Simulation summary

Formula	Method	Highest phonon at Γ with LO-TO splitting [cm⁻¹]
1T-PtS$_{2}$	DFT-PBEsol	327
rhombohedral Sb$_{2}$Te$_{3}$	DFT-HSE06	178